TaBaO3 [#221], -3% (001) biaxial strain, out-of-plane dimension fixed
functional: DFT-r2SCAN
average DOS within approximately ±0.2 eV of the Fermi level: 0.211 states/eV per atom

Ni3CoSi4 [#6]
functional: r2SCAN+rVV10
average DOS within approximately ±0.2 eV of the Fermi level: 0.272 states/eV per atom

AuBiS2 [P3m1], on the lattice of AuInS2
functional: DFT-r2SCAN
average DOS within approximately ±0.2 eV of the Fermi level: 0.246 states/eV per atom
avg. Fermi velocity v_F: 4.798 10⁵ m/s

RuRhTi2 [P4/mmm]
functional: DFT-PBE
average DOS within approximately ±0.2 eV of the Fermi level: 0.823 states/eV per atom
avg. Fermi velocity v_F: 3.663 10⁵ m/s

NbTiO4 [#65]
functional: DFT-PBE
average DOS within approximately ±0.2 eV of the Fermi level: 0.605 states/eV per atom

HgSiCSe, atomically thin sheet, in-plane ε_xx = ε_yy = +6%
functional: DFT-PBE
average DOS within approximately ±0.2 eV of the Fermi level: 0.343 states/eV per atom
energy relative to the unstrained structure: 64.12 meV atom⁻¹
mean in-plane stress (σ_xx + σ_yy)/2 (negative in compression): 4.853 N/m

Au2Bi [P63/mmc]
functional: DFT-PBE
average DOS within approximately ±0.2 eV of the Fermi level: 0.377 states/eV per atom

Bi2Zn3 [#224]
functional: DFT-PBE
remark: doubtful
average DOS within approximately ±0.2 eV of the Fermi level: 0.284 states/eV per atom